Calculated properties

Within r2SCAN-D4//ωB97X-D3(BJ), the gas-phase dissociation 4-MeC6H4NH2 → C6H6N (SMILES Nc1cc[c]cc1) + CH3 (parent molecule: 4-methylaniline) (remark: not checked against measurements) is found to have a BDE(0 K) of 4.06 eV.